DFT results

With DD-RSH-CAM, we obtain for interstitial B in zinc-blende CdTe [F-43m] a nearest-neighbour B–Te distance, charge state +3 of 2.18 angstrom, a nearest-neighbour B–Cd distance, charge state +1 of 2.15 angstrom and a nearest-neighbour B–Te distance, charge state -1 of 2.14 angstrom.